Calculated properties

[HSE06 on r2SCAN+rVV10 geometries] freestanding ZrO2 membrane with (010) faces and 6 cation layers, derived from the monoclinic P21/c polymorph, each surface carrying 1 added HF per 27 Å² (remark: not checked against measurements): γ_surf (mean of both faces, relative to the crystal and free HF at 0 K) = 0.28 J/m2, relative energy ΔE taking the bulk m-phase (P21/c) and isolated HF at 0 K as zero = 78.8 meV per cation, reaction energy per HF taken up by the bare film (negative if exothermic) = -1.696 eV
[optB86b-vdW] bilayer of WSSe (Se-W-S from the bottom) on MoSSe (Se-Mo-S from the bottom) in AbA AcA stacking, stacking notation starts at the bottom, capitals mark anions, common in-plane lattice imposed on the layers (remark: not checked against measurements; sensitive to the choice of valence shells): energy relative to AbA BaB stacking = 70.67 meV per unit cell, interlayer distance between facing atomic planes = 3.677 Å
[TASK] a regular C-C bond near the interface of SiO2 on the polar faces of 4H-SiC (model 4), 1.1 Å into the 4H-SiC from interface 1, the Si face, (0001), of 4H-SiC against SiO2, at a site bonded to 1 C + 3 Si (remark: one site in one model; one charge is only metastable; the defect moves or rebonds away from this site; the same calculation in HSE06 missed its lab check): trap energy ET − EV for the +2/0 transition, with EV of 4H-SiC = -0.44 eV, trap energy ET − EV for the +1/0 transition, with EV of 4H-SiC = -1.63 eV
[one-shot HSE06 on r2SCAN+rVV10 orbitals and geometries] a free-standing (100) film of 3 cation layers cut from rutile (P42/mnm) SnO2, bare (remark: not checked against measurements; a one-shot gap may be too wide; the k-mesh can miss a band edge): bulk-referenced electron affinity (average of the two surfaces) = 6.28 eV
[r2SCAN+rVV10] polar orthorhombic (Pca21) ZrO2 with Ga on 3.12% of the cation sites and Nb on 3.12% of the cation sites, fully relaxed, single Zr30GaNbO64 SQS: ρ = 6.033 g/cm^3, effective polar optical phonon frequency = 301 cm-1
[r2SCAN-D4//ωB97X-D3(BJ)] gas-phase ion-pair dissociation e⁻ + SeO2Cl → SeO2⁺ + Cl⁻ + e⁻ (remark: not checked against measurements): 0 K thermochemical limit for the reaction = 8.85 eV
[r2SCAN+rVV10//rev-vdW-DF2] surface decomposition of SiBrCH3* to SiCH3* + Br* on the Si termination of TiSi2(111) in the C54 phase (remark: not checked against measurements): reaction energy at infinite separation of the adsorbed species = 0.07 eV
[transition-state theory on RPBE//r2SCAN+rVV10] Si(001) 2×1 surface with the first layer replaced by Ge, without co-adsorbates, reaction PH2* → PH* + H* (decomposition of an adsorbed fragment; the group's H moves to a surface Ge atom that is two bonds from its site, and its P atom bonds to a surface Ge atom that is two bonds from its site) at the two atoms of one dimer (Ge-PH2 and Ge-H), 2.36 nm² slab cell (remark: r2SCAN+rVV10 missed its lab check on barriers; a spin crossing wasn't calculated; a state with two lone dangling bonds may have a lower, spin-polarized form): log10(k/s⁻¹) at 400 °C = 3.0, log10(k/s⁻¹) at 600 °C = 5.2, log10(k/s⁻¹) at 800 °C = 6.6, log10(k/s⁻¹) at 1000 °C = 7.6
[transition-state theory on optB88-vdW//r2SCAN+rVV10] amorphous SiO2 with 4.1 OH per nm², bis(cyclopentadienyl)dimethylhafnium adsorbed, 1.45 nm² cell (remark: not checked against measurements; one patch of a glass that a learned potential made; the slab has a lower form): activation energy of non-dissociative desorption at 250 °C (Arrhenius) = 1.32 eV, base-10 logarithm of the rate constant for desorption of the intact molecule in s⁻¹ at 150 °C = 2.4, base-10 logarithm of the rate constant for desorption of the intact molecule in s⁻¹ at 250 °C = 5.5, base-10 logarithm of the rate constant for desorption of the intact molecule in s⁻¹ at 350 °C = 7.5, base-10 logarithm of the rate constant for desorption of the intact molecule in s⁻¹ at 450 °C = 8.9
[PBEsol ΔSCF on r2SCAN+rVV10 geometries] AlN(10-10) fully covered with Al-OH and N-H groups (one OH per top Al, one H per top N), Mo atom (in ClMoO2; bonded to 2 O and Cl, and to 2 O of the surface) of the adsorbed product of the step O-H* + MoO2Cl2 → O-MoO2Cl* + HCl, coverage 1.08 × 10¹⁴ cm⁻² (remark: its lab check passed, but had no case like this; the surface is metastable, as it has a lower form; its calibration, in a metal, may not carry over; the product may have lower forms; less sure, as electrons probably drifted into a level that the hole pulls down; functionals disagree widely; less sure for a transition metal in a compound): Mo 3d5/2 core-level binding energy (CLBE, from the surface's pre-adsorption vacuum level, aligned to one measured peak) = 236.82 eV
[r2SCAN+rVV10 on rev-vdW-DF2 geometries] bare (110)-oriented tungsten surface, ordered monolayer of the thiol C12H23F3S (R-SH → RS* + ½ H2, R = 12,12,12-trifluorododecyl) (remark: this kind of calculation missed its lab check): optimal packing density among 3.54, 4.04 and 4.72 (lowest energy per molecule) = 3.54 molecules/nm²
[LC-ωPBE-D3(BJ)/SMD//B3LYP-D4 with no outer waters] aqueous conversion of [Ag(C3H4N2)(OH)] (linear, singlet, ligand bound by 1 ring N, protonated at ring N) to [Ag(C3H3N2)(H2O)] (linear, singlet, ligand bound by 1 ring N), balanced by liquid water; ligand, in any protonation state: pyrazole (remark: not checked against measurements): standard Gibbs energy change (ΔG°, 25 °C) = 13.4 kJ/mol
[r2SCAN on r2SCAN+rVV10 geometries] amorphous SiOCN network in which 11% of the atoms are hydrogen (simulation cell Si40O40N18C10H14), reaction Si-N + HF → Si-F + H-N of one molecule with one Si-N bond, one site selected as typical, initial bond length 1.72 Å, attacked Si linked to 2 O and 2 N, leaving-group N to 3 Si at 122° and 127° to the bond being broken (remark: not checked against measurements; the glass is a bond-switching model): initial-state energy (molecule next to the bond) referenced to the free gas and the bare glass = -0.29 eV
[RPBE on r2SCAN+rVV10 geometries] one Ru atom on free-standing monolayer InSe with one Se vacancy in the upper face (remark: not checked against measurements; a trap on the path costs more to leave; from below, a trap on the path costs more to leave; assumes that the spin changes freely; leaving the opening costs more): out-of-plane diffusion barrier across the sheet from the top side, from the landing site = 1.77 eV, Ea for penetration of the sheet from below, from the landing site = 0.04 eV
[PBE0-D3(BJ)//ωB97X-D3(BJ)] gas-phase ion-pair dissociation e⁻ + SnFI2 → SnFI⁺ + I⁻ + e⁻ (remark: not checked against measurements): 0 K thermochemical limit for the reaction = 7.18 eV
[harmonic transition-state theory on r2SCAN+rVV10//rev-vdW-DF2] CH2CHCH2* ⟶ CH2CCH2* + H* at the Si-terminated (011) facet of RhSi (MnP structure type, lattice constants b < a < c) (remark: the same calculation in rev-vdW-DF2 missed its lab check on barriers): decadic logarithm of the forward rate coefficient in s⁻¹ at 200 °C = 0.2, decadic logarithm of the forward rate coefficient in s⁻¹ at 300 °C = 2.4, decadic logarithm of the forward rate coefficient in s⁻¹ at 400 °C = 3.9, log10 of the site-normalized backward rate constant in s⁻¹ at unit coverages, 300 °C = 5.6